First-principles data

Task: estimate the HSE06 result for Ga3Al5As8 (No. 25).
Answer: computed largest gap near E_F 2.037 eV and computed highest occupied to lowest unoccupied eigenvalue gap 2.037 eV

Task: estimate the HSE06 result for Cd substituting for Hg (CdHg) (site 1 of 2) in BeHg6Te7 (No. 146) (1/12 substitution).
Answer: computed largest gap near E_F 0.517 eV and computed highest occupied to lowest unoccupied eigenvalue gap 0.517 eV

Q: What does optB88-vdW give for Ba substituting for K (BaK) in KH3O2 (No. 14) (1/8 substitution)?
A: The computed largest gap near E_F is 4.212 eV and the computed highest occupied to lowest unoccupied eigenvalue gap is 0.000 eV.

Task: estimate the HSE06 result for S substituting for O (SO) (3-fold site) in CaH12O6Cl2 (No. 150) (1/12 substitution).
Answer: computed largest gap near E_F 5.754 eV and computed highest occupied to lowest unoccupied eigenvalue gap 5.754 eV

Q: What does r2SCAN give for B3PAsSb (No. 8)?
A: The computed largest gap near E_F is 0.817 eV and the computed highest occupied to lowest unoccupied eigenvalue gap is 0.817 eV.

Q: What does PBE0 give for a neutral O vacancy (VO) (next to 1 Ga) in ScInGa2O6 (No. 8) (30-atom supercell)?
A: The computed largest gap near E_F is 2.670 eV and the computed highest occupied to lowest unoccupied eigenvalue gap is 2.670 eV.

Q: What does HSE06 give for Ge substituting for As (GeAs) in Ga4P3As (No. 17) (1/4 substitution)?
A: The computed largest gap near E_F is 1.710 eV and the computed highest occupied to lowest unoccupied eigenvalue gap is 0.000 eV.
In experiments on GaP0.75As0.25 (alloy, F-43m), the band gap is 2.12 eV (300 K, indirect, single-crystal epitaxial film, optical measurement).

Q: What does r2SCAN give for a neutral Zr vacancy (VZr) in Li2MgZrSe4 (No. 10) (32-atom supercell)?
A: The computed largest gap near E_F is 1.553 eV and the computed highest occupied to lowest unoccupied eigenvalue gap is 0.000 eV.

Q: What does HSE06+D3(BJ) give for As substituting for Se (AsSe) in HfZr2S4Se2 (No. 164) (1/8 substitution)?
A: The computed largest gap near E_F is 0.595 eV and the computed highest occupied to lowest unoccupied eigenvalue gap is 0.000 eV.

Task: estimate the HISS result for KCdFCl2 (No. 11).
Answer: computed largest gap near E_F 6.051 eV and computed highest occupied to lowest unoccupied eigenvalue gap 6.051 eV

Task: estimate the revPBE0 result for YSc5N6 (No. 123).
Answer: computed largest gap near E_F 1.627 eV and computed highest occupied to lowest unoccupied eigenvalue gap 1.627 eV

Task: estimate the HSE06 result for a neutral Cd vacancy (VCd) (site 1 of 6) in Cd6STe5 (No. 156) (36-atom supercell).
Answer: computed largest gap near E_F 1.636 eV, computed highest occupied to lowest unoccupied eigenvalue gap 0.000 eV, total magnetic moment per cell 0.000 Bohr magnetons and maximum local spin moment 0.000 Bohr magnetons

Task: estimate the HSE06 result for WMo3S4Te4 (No. 25).
Answer: computed largest gap near E_F 1.121 eV and computed highest occupied to lowest unoccupied eigenvalue gap 1.121 eV

Task: estimate the LDA result for Ga4B3P7 (Cm).
Answer: computed largest gap near E_F 0.675 eV and computed highest occupied to lowest unoccupied eigenvalue gap 0.675 eV

Q: What does r2SCAN give for Ba substituting for Ac (BaAc) in AcZnPO (No. 166) (1/8 substitution)?
A: The computed largest gap near E_F is 1.209 eV and the computed highest occupied to lowest unoccupied eigenvalue gap is 0.000 eV.

Q: What does HISS give for Ta substituting for Cr (site 1 of 2) in Cr3Mn3O8 (C2/m) (1 in 6) (remark: not the ground state)?
A: The computed largest gap near E_F is 2.658 eV, the computed highest occupied to lowest unoccupied eigenvalue gap is 2.658 eV, the total magnetic moment per cell is 45 Bohr magnetons and the maximum local spin moment is 4.383 Bohr magnetons.